Computed values

Within r2SCAN+rVV10, Cu3Ag6In2 [C2/m] is found to have an electronic density of states near the Fermi level (within about 0.4 eV) of 0.277 states/eV per atom. WSi2 [#62] (-0.8% biaxial strain in the (001) plane) was studied in DFT (r2SCAN), where its electronic density of states near the Fermi level (within about 0.4 eV) equals 0.093 states/eV per atom, its strain energy per atom equals 2.600 meV atom⁻¹ and its avg. in-plane stress (+ = tension) equals -3.757 GPa. Within HSE12+SOC, La12Sn3Al [#123] (on the lattice of La12Zn3Al) is found to have an electronic density of states near the Fermi level (within about 0.4 eV) of 0.926 states/eV per atom. Within vdW-DF2, MnRh2Al4 [#123] is found to have an electronic density of states near the Fermi level (within about 0.4 eV) of 0.486 states/eV per atom and a highest spin moment of any atom of 2.273 Bohr magnetons. Within DFT-PBEsol, CrN [#139] (+1% biaxial strain in the (110) plane) is found to have an electronic density of states near the Fermi level (within about 0.4 eV) of 0.799 states/eV per atom, a highest spin moment of any atom of 2.115 Bohr magnetons, a strain energy per atom of 2.843 meV atom⁻¹ and an avg. in-plane stress (+ = tension) of 6.287 GPa. In experiments on unstrained CrN (phase not stated), the ordered moment is 2.36 μB (for Cr, 4.2 K, low-temperature distorted phase, neutron diffraction). Within r2SCAN+D3(BJ), Sr3In2O4Te2 [#166] is found to have an electronic density of states near the Fermi level (within about 0.4 eV) of 0.237 states/eV per atom. NiPdSn2O8 [#44] was studied in DFT-PBEsol (remark: doubtful: the average over energy may be far from the value at the Fermi level itself, and can even change the other way), where its electronic density of states near the Fermi level (within about 0.4 eV) equals 0.418 states/eV per atom. Within DFT-PBEsol, Zr3PO [#148] (R-3 order with 62% unlike pairs) is found to have an electronic density of states near the Fermi level (within about 0.4 eV) of 0.540 states/eV per atom and an energy per atom referenced to the R-3-ordered phase with 25% unlike pairs of 50.03 meV atom⁻¹. MgAl2Nb6C3 [#8] (Cm order with 67% unlike pairs) was studied in DFT (r2SCAN), where its electronic density of states near the Fermi level (within about 0.4 eV) equals 0.362 states/eV per atom. Ru2CuAl6 [#15] (-1% uniaxial strain along [010]) was studied in r2SCAN+D3(BJ), where its electronic density of states near the Fermi level (within about 0.4 eV) equals 0.442 states/eV per atom, its strain energy per atom equals 0.421 meV atom⁻¹ and its axial stress under uniaxial loading (tensile positive) equals -0.655 GPa. Within r2SCAN+D3(BJ), CuV3O8 [#12] (+0.5% biaxial strain in the (010) plane) is found to have an electronic density of states near the Fermi level (within about 0.4 eV) of 0.230 states/eV per atom, a spin polarisation near the Fermi level of 16.29 % and a highest spin moment of any atom of 0.791 Bohr magnetons. Within hybrid DFT (HSE06), W4IrRhAl6 [#164] is found to have an electronic density of states near the Fermi level (within about 0.4 eV) of 0.314 states/eV per atom.